When N incorporated on the O sublattice (N_O) (3-fold site) in Ba1 Hf1 O8 V2 in P-3m1 (x_N = 4.17%) is calculated with HSE06, the computed energy gap between occupied and unoccupied states is 2.239 eV, the net magnetic moment of the simulation cell (spin only) is 1 μB and the largest atomic spin magnetic moment is 0.630 μB.